r2SCAN ΔSCF on r2SCAN+rVV10 geometries run on α-cristobalite SiO2(101), 4.9 Si-H nm⁻², O atom (in C2H5O2; bonded to C, and to Si of the surface) of reacted acetic acid (turned into C2H5O2 (with H from the slab, on Si)), surface coverage 0.61 nm⁻² (remark: its lab check passed, but had no case like this; other products may be lower) finished: O 1s binding energy (referenced to the vacuum level of the adsorbate-free surface, calibrated to one measured line) = 537.59 eV, XPS chemical shift of O 1s from the substrate component = -0.14 eV, initial-state term of ΔEB(O 1s) relative to the substrate line = -0.11 eV, final-state (screening) contribution to the O 1s binding energy shift from the substrate line = -0.03 eV
PBEsol ΔSCF on r2SCAN+rVV10 geometries run on hydroxylated m-HfO2(-111) with terminal and bridging OH coverages of 2.3 and 2.3 nm⁻², O atom (in C4H13N2OZr; bonded to H and Zr) of the adsorbed product of the step O-Zr(NMe2)3* + H2O → O-Zr(NMe2)2(OH)* + HNMe2 (earlier: Zr(NMe2)4 binds at O-H and loses NMe2 as HNMe2), surface coverage 0.76 nm⁻² (remark: its lab check passed, but had no case like this; the product may have lower forms) finished: O 1s binding energy (referenced to the vacuum level of the adsorbate-free surface, calibrated to one measured line) = 536.66 eV, XPS chemical shift of O 1s from the substrate component = 1.32 eV